Calculated properties

[r2SCAN+rVV10] C13H15NO4 [P-1]: distance to the next valence band = 0.29 eV
[r2SCAN+rVV10] Tl3AsSe4 [Pnma]: hole mass (along b) = 0.43 m_e, hole mass (along a) = 0.67 m_e, hole mass (along c) = 1.5 m_e
[DFT-r2SCAN] Cs2KAg2F7 [No. 139]: calculated band gap = 0.0 eV
[DFT-r2SCAN] LaMnAuGe2 [No. 119]: states at the Fermi level per eV per atom of its element (La 5d) = 0.48, states at the Fermi level per eV per atom of its element (La 4f) = 0.092, states at the Fermi level per eV per atom of its element (Mn 3d) = 0.45, states at the Fermi level per eV per atom of its element (Au 5d) = 0.094, states at the Fermi level per eV per atom of its element (Ge 4s) = 0.040, states at the Fermi level per eV per atom of its element (Ge 4p) = 0.21